Simulation summary

crystal & symmetry & functional & remark & calculated band gap [eV] \\
\hline
Fe$_{4}$O$_{5}$F$_{3}$ & Pc & HSE & - & 2.09 \\
SnIn$_{4}$Te$_{5}$ & I4/mmm & HSE & - & 0.00 \\
CuAsO$_{4}$ & C2/m & HSE & - & 2.24 \\
NaSi$_{2}$BO$_{6}$ & C2/c & HSE & - & 7.10 \\
C5H6N4O & P21 & HSE & - & 3.17 \\
Rh$_{3}$CoHf$_{4}$ & I4/mmm & r²SCAN & - & 0.00 \\
Sm$_{5}$O$_{10}$Se$_{2}$Cl$_{3}$ & C2/m & r²SCAN & 4f levels left out & 4.26 \\
Ba2EuNbO6 & Fm-3m & HSE & - & 3.75 \\
Cs$_{4}$AtBr$_{3}$ & Cmmm & HSE & - & 4.59 \\
Pr4NS3Cl3 & P63mc & HSE & 4f levels left out & 4.00 \\
PtCuAg & I4mm & r²SCAN & - & 0.00 \\
HgNa$_{5}$F$_{8}$ & I$\bar{4}$ & r²SCAN & - & 0.58 \\